DFT results

With DFT (r2SCAN), we obtain for MnCo<sub>3</sub> (Pmmn) an electrons per atom (filled shells, Mn 3d) of 5.8, a band centre from the Fermi level (filled shells, Mn 3d) of -2.28 eV, an electrons per atom (filled shells, Co 3d) of 7.8 and a band centre from the Fermi level (filled shells, Co 3d) of -2.66 eV.
Calculations on C<sub>24</sub>H<sub>20</sub>O<sub>10</sub>S<sub>2</sub> (P-1) with r²SCAN+rVV10 yield an electrons per atom (filled shells, S 3p) of 1.5 and a band centre from the valence band top (filled shells, S 3p) of -6.68 eV.
With DFT (r2SCAN), we obtain for Ba4ZrRu3O12 (R-3m) an electrons per atom (filled shells, Ba 5p) of 5.9, a band centre from the valence band top (filled shells, Ba 5p) of -12.27 eV, an electrons per atom (filled shells, Zr 4d) of 1.9, a band centre from the valence band top (filled shells, Zr 4d) of -4.50 eV, an electrons per atom (filled shells, Ru 4d) of 5.9 and a band centre from the valence band top (filled shells, Ru 4d) of -3.76 eV.
Calculations on La4Pt3Au (Pmm2) with DFT (r2SCAN) yield an electrons per atom (filled shells, Au 5d) of 9.5 and a band centre from the Fermi level (filled shells, Au 5d) of -5.27 eV.
With r²SCAN+rVV10, we obtain for cesium tetrathiotungstate (P2<sub>1</sub>/m) an electrons per atom (filled shells, Cs 5p) of 6.0, a band centre from the valence band top (filled shells, Cs 5p) of -7.19 eV, an electrons per atom (filled shells, W 5d) of 4.6, an electrons per atom (filled shells, S 3p) of 4.7 and a band centre from the valence band top (filled shells, S 3p) of -1.61 eV.
Calculations on Dy2Co3Ge5 (C2/c) with DFT (r2SCAN) yield an electrons per atom (filled shells, Dy 5d) of 2.3, a band centre from the Fermi level (filled shells, Dy 5d) of -3.12 eV, an electrons per atom (filled shells, Co 3d) of 8.0, a band centre from the Fermi level (filled shells, Co 3d) of -1.81 eV, an electrons per atom (filled shells, Ge 4s) of 1.4 and a band centre from the Fermi level (filled shells, Ge 4s) of -9.13 eV.
Calculations on Rb<sub>2</sub>CaCdSb<sub>2</sub> (Ibam) with r²SCAN+rVV10 yield an electrons per atom (filled shells, Rb 4p) of 6.0, a band centre from the valence band top (filled shells, Rb 4p) of -11.75 eV, an electrons per atom (filled shells, Cd 4d) of 10, a band centre from the valence band top (filled shells, Cd 4d) of -8.31 eV, an electrons per atom (filled shells, Sb 5s) of 1.8 and a band centre from the valence band top (filled shells, Sb 5s) of -8.02 eV.
With DFT (r2SCAN), we obtain for ordered Ge<sub>0.25</sub>Si<sub>0.75</sub> (P-4m2) an electrons per atom (filled shells, Ge 4s) of 1.3, a band centre from the valence band top (filled shells, Ge 4s) of -9.38 eV, an electrons per atom (filled shells, Ge 4p) of 2.8, a band centre from the valence band top (filled shells, Ge 4p) of -3.62 eV, an electrons per atom (filled shells, Si 3p) of 2.8 and a band centre from the valence band top (filled shells, Si 3p) of -3.76 eV.
With DFT (r2SCAN), we obtain for Mg<sub>7</sub>Ga<sub>5</sub> (C2/m) an electrons per atom (filled shells, Ga 4s) of 1.5, a band centre from the Fermi level (filled shells, Ga 4s) of -5.79 eV, an electrons per atom (filled shells, Ga 4p) of 2.8 and a band centre from the Fermi level (filled shells, Ga 4p) of -3.10 eV.
With DFT (r2SCAN), we obtain for DyWO<sub>4</sub>Cl (C2/m) an electrons per atom (filled shells, Dy 5d) of 1.2, a band centre from the valence band top (filled shells, Dy 5d) of -3.27 eV, an electrons per atom (filled shells, W 5d) of 3.1, a band centre from the valence band top (filled shells, W 5d) of -4.55 eV, an electrons per atom (filled shells, O 2p) of 4.8 and a band centre from the valence band top (filled shells, O 2p) of -3.01 eV.
Calculations on K<sub>4</sub>InO<sub>3</sub> (P-1) with DFT (r2SCAN) yield an electrons per atom (filled shells, K 3p) of 5.9, a band centre from the valence band top (filled shells, K 3p) of -13.76 eV, an electrons per atom (filled shells, In 5s) of 0.8, a band centre from the valence band top (filled shells, In 5s) of -4.39 eV, an electrons per atom (filled shells, In 5p) of 1.1 and a band centre from the valence band top (filled shells, In 5p) of -2.04 eV.
With DFT (r2SCAN), we obtain for Ni3AuGe6 (R-3m) an electrons per atom (filled shells, Ge 4p) of 2.7 and a band centre from the Fermi level (filled shells, Ge 4p) of -4.24 eV.
Calculations on BaIn6Sn (P4/mmm) with DFT (r2SCAN) yield an electrons per atom (filled shells, Sn 5s) of 1.4, a band centre from the Fermi level (filled shells, Sn 5s) of -7.36 eV, an electrons per atom (filled shells, Sn 5p) of 2.6 and a band centre from the Fermi level (filled shells, Sn 5p) of -3.37 eV.
Calculations on TlCuHg<sub>2</sub>F<sub>8</sub> (P-1) with r²SCAN+U yield an electrons per atom (filled shells, Tl 6s) of 1.2, a band centre from the Fermi level (filled shells, Tl 6s) of -4.38 eV, an electrons per atom (filled shells, Tl 6p) of 0.5, a band centre from the Fermi level (filled shells, Tl 6p) of -5.26 eV, an electrons per atom (filled shells, Cu 3d) of 9.1 and a band centre from the Fermi level (filled shells, Cu 3d) of -4.84 eV.
With r²SCAN+rVV10, we obtain for BaPt<sub>4</sub>Bi<sub>12</sub> (Im-3) an electrons per atom (filled shells, Bi 6p) of 3.2 and a band centre from the Fermi level (filled shells, Bi 6p) of -3.14 eV.
Calculations on Cu2NiBS4 (I-4) with DFT (r2SCAN) yield an electrons per atom (filled shells, Cu 3d) of 9.6, a band centre from the Fermi level (filled shells, Cu 3d) of -2.39 eV, an electrons per atom (filled shells, Ni 3d) of 8.5, a band centre from the Fermi level (filled shells, Ni 3d) of -2.61 eV, an electrons per atom (filled shells, B 2p) of 2.3 and an electrons per atom (filled shells, S 3p) of 4.6.
With DFT (r2SCAN), we obtain for Lu2Mo3Si4 (Pnma) an electrons per atom (filled shells, Si 3p) of 2.8 and a band centre from the Fermi level (filled shells, Si 3p) of -3.72 eV.
With r²SCAN+rVV10, we obtain for Ba<sub>6</sub>BiSb<sub>2</sub>As (P2<sub>1</sub>/c) an electrons per atom (filled shells, As 4p) of 5.0 and a band centre from the valence band top (filled shells, As 4p) of -0.87 eV.
With r²SCAN+rVV10, we obtain for Rb<sub>3</sub>K<sub>3</sub>HgBr<sub>8</sub> (R-3m) an electrons per atom (filled shells, Rb 4p) of 6.0, a band centre from the valence band top (filled shells, Rb 4p) of -9.15 eV, an electrons per atom (filled shells, K 3p) of 6.0, a band centre from the valence band top (filled shells, K 3p) of -11.81 eV, an electrons per atom (filled shells, Hg 5d) of 10 and a band centre from the valence band top (filled shells, Hg 5d) of -5.04 eV.
With DFT (r2SCAN), we obtain for YPd<sub>14</sub>In (P4/mmm) an electrons per atom (filled shells, In 5p) of 1.9 and a band centre from the Fermi level (filled shells, In 5p) of -3.64 eV.
With DFT (r2SCAN), we obtain for CsNbN<sub>2</sub> (Fd-3m) an electrons per atom (filled shells, Cs 5p) of 5.9, a band centre from the valence band top (filled shells, Cs 5p) of -8.92 eV, an electrons per atom (filled shells, Nb 4d) of 3.0, a band centre from the valence band top (filled shells, Nb 4d) of -3.08 eV, an electrons per atom (filled shells, N 2p) of 4.2 and a band centre from the valence band top (filled shells, N 2p) of -2.12 eV.
With DFT (r2SCAN), we obtain for Zr<sub>2</sub>PdPtAl<sub>2</sub> (P-6m2) an electrons per atom (filled shells, Zr 4d) of 3.1, a band centre from the Fermi level (filled shells, Zr 4d) of -2.39 eV, an electrons per atom (filled shells, Pd 4d) of 9.2, a band centre from the Fermi level (filled shells, Pd 4d) of -3.80 eV, an electrons per atom (filled shells, Pt 5d) of 8.9 and a band centre from the Fermi level (filled shells, Pt 5d) of -4.07 eV.
Calculations on Ca<sub>2</sub>Ni<sub>4</sub>ZnGa<sub>3</sub> (P-4m2) with DFT (r2SCAN) yield an electrons per atom (filled shells, Ga 4p) of 2.8 and a band centre from the Fermi level (filled shells, Ga 4p) of -2.78 eV.
Calculations on HfZrMoPt (F-43m) with DFT (r2SCAN) yield an electrons per atom (filled shells, Pt 5d) of 8.8 and a band centre from the Fermi level (filled shells, Pt 5d) of -4.47 eV.
With r²SCAN+rVV10, we obtain for C<sub>10</sub>H<sub>10</sub>Cl<sub>2</sub>N<sub>2</sub>O<sub>2</sub> (P2<sub>1</sub>) an electrons per atom (filled shells, N 2p) of 3.2, a band centre from the valence band top (filled shells, N 2p) of -5.92 eV, an electrons per atom (filled shells, Cl 3p) of 5.1 and a band centre from the valence band top (filled shells, Cl 3p) of -3.84 eV.
Calculations on C4H6CdClN3O3S (P-1) with r²SCAN+rVV10 yield an electrons per atom (filled shells, N 2p) of 3.5, a band centre from the valence band top (filled shells, N 2p) of -4.69 eV, an electrons per atom (filled shells, H 1s) of 0.7, a band centre from the valence band top (filled shells, H 1s) of -5.74 eV, an electrons per atom (filled shells, S 3p) of 1.5 and a band centre from the valence band top (filled shells, S 3p) of -6.27 eV.
With r²SCAN+U+rVV10, we obtain for KMo<sub>2</sub>O<sub>2</sub>Cl<sub>7</sub> (C2/c) an electrons per atom (filled shells, Cl 3p) of 5.4 and a band centre from the valence band top (filled shells, Cl 3p) of -2.06 eV.
With DFT (r2SCAN), we obtain for Ti<sub>6</sub>MoNi<sub>5</sub> (Immm) an electrons per atom (filled shells, Ti 3d) of 2.9, a band centre from the Fermi level (filled shells, Ti 3d) of -2.24 eV, an electrons per atom (filled shells, Mo 4d) of 5.7, a band centre from the Fermi level (filled shells, Mo 4d) of -2.15 eV, an electrons per atom (filled shells, Ni 3d) of 8.8 and a band centre from the Fermi level (filled shells, Ni 3d) of -2.59 eV.
Calculations on Cu2AgGa2 (Cmmm) with DFT (r2SCAN) yield an electrons per atom (filled shells, Ga 4p) of 2.4 and a band centre from the Fermi level (filled shells, Ga 4p) of -3.95 eV.
With r²SCAN+rVV10, we obtain for C<sub>13</sub>H<sub>12</sub>Cl<sub>2</sub>N<sub>4</sub>OS (P-1) an electrons per atom (filled shells, N 2p) of 3.3, a band centre from the valence band top (filled shells, N 2p) of -4.42 eV, an electrons per atom (filled shells, S 3p) of 3.9, a band centre from the valence band top (filled shells, S 3p) of -3.02 eV, an electrons per atom (filled shells, Cl 3p) of 5.0 and a band centre from the valence band top (filled shells, Cl 3p) of -3.32 eV.
With DFT (r2SCAN), we obtain for LaIn3S6 (P21/m) an electrons per atom (filled shells, La 5d) of 1.8, an electrons per atom (filled shells, La 4f) of 0.2, a band centre from the valence band top (filled shells, La 4f) of -1.58 eV, an electrons per atom (filled shells, In 5s) of 0.9, a band centre from the valence band top (filled shells, In 5s) of -5.94 eV and an electrons per atom (filled shells, In 5p) of 1.5.
Calculations on Ca2FeIr3Ga4 (P-4m2) with DFT (r2SCAN) yield an electrons per atom (filled shells, Fe 3d) of 6.6, a band centre from the Fermi level (filled shells, Fe 3d) of -2.75 eV, an electrons per atom (filled shells, Ir 5d) of 8.3, a band centre from the Fermi level (filled shells, Ir 5d) of -2.58 eV, an electrons per atom (filled shells, Ga 4s) of 1.3 and a band centre from the Fermi level (filled shells, Ga 4s) of -6.93 eV.